Calculated properties

r²SCAN+rVV10 run on MgZn2As2 [I41/acd] finished: density ρ = 4.81 g/cm^3, energy above the convex hull of competing phases = 39 meV atom⁻¹, cohesive energy = 2.65 eV atom⁻¹
r²SCAN+rVV10 run on Ba4AgHgSnSb [R3m] finished: density ρ = 6.34 g/cm^3, cohesive energy = 3.20 eV atom⁻¹
DFT-r2SCAN run on WReB4 [Pmm2] finished: density ρ = 12.28 g/cm^3, energy above the convex hull of competing phases = 43 meV atom⁻¹, cohesive energy = 7.08 eV atom⁻¹, total density of states (TDOS) at EF = 0.28 per eV per atom
DFT-r2SCAN run on Li3Ca2NbP4 [P-3m1] finished: density ρ = 2.58 g/cm^3, energy above the convex hull of competing phases = 19 meV atom⁻¹, cohesive energy = 3.94 eV atom⁻¹
DFT-r2SCAN run on CsSnBi [P63mc] finished: density ρ = 5.79 g/cm^3, energy above the convex hull of competing phases = 7 meV atom⁻¹, cohesive energy = 2.45 eV atom⁻¹
DFT-r2SCAN run on ZrTaB4 [R-3m] finished: density ρ = 8.72 g/cm^3, energy above the convex hull of competing phases = 30 meV atom⁻¹, cohesive energy = 7.28 eV atom⁻¹, total density of states (TDOS) at EF = 0.09 per eV per atom
r²SCAN+rVV10 run on ThIr2CdBi2 [P-4m2] finished: density ρ = 12.88 g/cm^3, energy above the convex hull of competing phases = 138 meV atom⁻¹, cohesive energy = 4.98 eV atom⁻¹, total density of states (TDOS) at EF = 0.49 per eV per atom
DFT-PBEsol run on Nb2Ga3Al5Si2 [P321] finished: density ρ = 5.23 g/cm^3, energy above the convex hull of competing phases = 73 meV atom⁻¹, total density of states (TDOS) at EF = 0.19 per eV per atom
r²SCAN+rVV10 run on Zn2InNS2 [Imm2] finished: density ρ = 5.00 g/cm^3, energy above the convex hull of competing phases = 41 meV atom⁻¹, cohesive energy = 3.49 eV atom⁻¹
r²SCAN+rVV10 run on Cd4AsI5 [P3m1] finished: density ρ = 5.49 g/cm^3, energy above the convex hull of competing phases = 43 meV atom⁻¹, cohesive energy = 2.10 eV atom⁻¹
DFT-r2SCAN run on Ca7Sn2Bi2 [R-3m] finished: density ρ = 3.97 g/cm^3, energy above the convex hull of competing phases = 22 meV atom⁻¹, cohesive energy = 3.21 eV atom⁻¹
DFT-r2SCAN run on MoSi [P-6m2] finished: density ρ = 6.97 g/cm^3, energy above the convex hull of competing phases = 171 meV atom⁻¹, cohesive energy = 5.41 eV atom⁻¹, total density of states (TDOS) at EF = 0.37 per eV per atom